Simulation summary

rhombohedral I6 K2 Te1 (R-3, No. 148) / PET-MAD-S 1.6+D3(BJ) (machine-learned potential) / lowest optical phonon frequency at Γ (imaginary shown as negative) 22.72 1/cm
orthorhombic Fe1 Ge4 Ni1 Y2 (Amm2, No. 38) / SevenNet-0 (machine-learned potential) / lowest optical phonon frequency at Γ (imaginary shown as negative) -26.10 1/cm
LuCoAl2 (Cmcm) / PET-OMat-S (machine-learned potential) / lowest optical phonon frequency at Γ (imaginary shown as negative) 91.25 1/cm
rhombohedral O1 Sc1 Si1 (R-3m, No. 166) / MACE-MPA-0 (machine-learned potential) / lowest optical phonon frequency at Γ (imaginary shown as negative) 128.5 1/cm
triclinic Cs2 O2 Sn1 (P-1, No. 2) / MACE-MPA-0 (machine-learned potential) / lowest optical phonon frequency at Γ (imaginary shown as negative) 26.47 1/cm
MgLuCu2 (Amm2) / HSE06 hybrid DFT / lowest optical phonon frequency at Γ (imaginary shown as negative) 107.7 1/cm
tetragonal Co5 Fe7 Ni1 Pd1 (P4mm, No. 99) / PET-OMat-S (machine-learned potential) / lowest optical phonon frequency at Γ (imaginary shown as negative) 52.81 1/cm
CsSe3Cl (R3m) / AM05 / lowest optical phonon frequency at Γ (imaginary shown as negative) -59.73 1/cm
orthorhombic Ca4 Hg1 S1 Te4 (Immm, No. 71) / PET-MAD-S 1.6 (machine-learned potential) / lowest optical phonon frequency at Γ (imaginary shown as negative) -46.10 1/cm
C3H5N3O4 (Cc), at 1.5 GPa / r2SCAN+D3(BJ) / lowest optical phonon frequency at Γ (imaginary shown as negative) 66.07 1/cm
monoclinic Ag1 Co4 Rh3 (Cm, No. 8) / PET-OMat-S (machine-learned potential) / lowest optical phonon frequency at Γ (imaginary shown as negative) 82.59 1/cm
tetragonal In2 N1 O1 Sc6 (P4/mmm, No. 123) / DFT (PBEsol) / lowest optical phonon frequency at Γ (imaginary shown as negative) 109.8 1/cm
orthorhombic Ba4 I5 P1 (Immm, No. 71) / PET-OMAD-S (machine-learned potential) / lowest optical phonon frequency at Γ (imaginary shown as negative) 12.05 1/cm
In2O2Te (I4/mmm) / HSE06 hybrid DFT / lowest optical phonon frequency at Γ (imaginary shown as negative) -56.95 1/cm
rhombohedral Hg2 Pb2 Se5 Sn1 (R3m, No. 160) / SevenNet-l3i5 (machine-learned potential) / lowest optical phonon frequency at Γ (imaginary shown as negative) -54.07 1/cm
tetragonal Ag1 Co1 Ti6 (I4/mmm, No. 139) / DFT (PBEsol) / lowest optical phonon frequency at Γ (imaginary shown as negative) 109.5 1/cm
TaSnSe2 (P63/mmc) / HSE06 hybrid DFT / lowest optical phonon frequency at Γ (imaginary shown as negative) 14.07 1/cm
Fe5Co4Ni (P4/m) / MEAM (force field) / lowest optical phonon frequency at Γ (imaginary shown as negative) 114.1 1/cm
Sc3VCo4 (R-3m) / SevenNet-0 (machine-learned potential) / lowest optical phonon frequency at Γ (imaginary shown as negative) 59.04 1/cm
cubic Fe1 Ni1 Ta1 Ti1 (F-43m, No. 216) / DFT (PBEsol) / lowest optical phonon frequency at Γ (imaginary shown as negative) 121.3 1/cm
trigonal Br1 H1 I1 Y1 (P-3m1, No. 164) / rev-vdW-DF2 / lowest optical phonon frequency at Γ (imaginary shown as negative) 17.98 1/cm
monoclinic In1 Ir1 O6 Sr2 (C2/m, No. 12) / MACE-MPA-0 (machine-learned potential) / lowest optical phonon frequency at Γ (imaginary shown as negative) 74.46 1/cm
La4Au3Pb (Pmm2) / HSE06 hybrid DFT / lowest optical phonon frequency at Γ (imaginary shown as negative) 20.13 1/cm
rhombohedral Co1 Nb4 Pt1 W2 (R-3m, No. 166) / MACE-MPA-0 (machine-learned potential) / lowest optical phonon frequency at Γ (imaginary shown as negative) 97.31 1/cm